When the neutral Se self-interstitial in Sn5Se4 (P21/c) (supercell of 36 atoms, under tin-rich conditions) is calculated with HSE (remark: doubtful: it includes the strain energy of another functional's geometry), the defect formation enthalpy ΔH_f is 1.75 eV. When a neutral Se-on-Ga antisite defect in ZrGaSe (P4/nmm) (supercell size: 24 atoms, reference: pure elements) is calculated with r²SCAN, the defect formation enthalpy ΔH_f is -1.45 eV. When a neutral Te-on-Zn antisite (site 3 of 3) in CdZn3S2Te2 (Pm) (32-atom cell, from the pure elements) is calculated with LDA (remark: doubtful: it includes the strain energy of another functional's geometry), the defect formation enthalpy ΔH_f is 2.58 eV. When a neutral Ga vacancy (site 2 of 2) in InGa3Al4As8 (C2) (32-atom cell, from the pure elements) is calculated with PET-OMat-S (machine-learned potential), the defect formation enthalpy ΔH_f is 3.17 eV. We ran BEEF-vdW on a neutral Pt-on-Hf antisite defect (next to 1 S and 5 Se) in a sheet of Hf2Pt3S7Se3 (supercell size: 30 atoms, reference: pure elements) (remark: doubtful: it includes the strain energy of another functional's geometry) and found that its defect formation enthalpy ΔH_f is 3.23 eV. We ran GGA-PBEsol on a neutral Zr-on-Na antisite defect in sodium hexafluorozirconate (P-31m) (supercell size: 27 atoms, reference: pure elements) and found that its defect formation enthalpy ΔH_f is 4.78 eV. When a neutral Ti vacancy in TiIr2In (P4/mmm) (32-atom cell, from the pure elements) is calculated with HSE (remark: doubtful: it includes the strain energy of another functional's geometry), the defect formation enthalpy ΔH_f is 4.10 eV. We ran SCAN+rVV10 on a neutral C vacancy (2-fold site) in H8CdC4N6S4 (P-1) (46-atom cell, from the pure elements) (remark: doubtful: it includes the strain energy of another functional's geometry) and found that its defect formation enthalpy ΔH_f is 1.68 eV. When a neutral C vacancy in a sheet of NiCuC4N4 (20-atom cell, from the pure elements) is calculated with r²SCAN (remark: doubtful: it includes the strain energy of another functional's geometry), the defect formation enthalpy ΔH_f is 3.48 eV. When the neutral S vacancy (next to 1 Cr and 2 In) in a sheet of InCrS3 (supercell size: 20 atoms, reference: pure elements) is calculated with GGA-PBEsol (remark: doubtful: this method may have relaxed the cell to another structure than the given one), the defect formation enthalpy ΔH_f is 1.56 eV. We ran r²SCAN on the neutral Nb vacancy (site 3 of 3) in Hf3TaNb3C7 (Cm) (supercell size: 42 atoms, reference: pure elements) and found that its defect formation enthalpy ΔH_f is 7.30 eV. When a neutral interstitial O atom in SnGe9 (Imm2) (supercell of 30 atoms, under germanium-rich conditions) is calculated with HSE (remark: doubtful: it includes the strain energy of another functional's geometry), the defect formation enthalpy ΔH_f is -1.25 eV.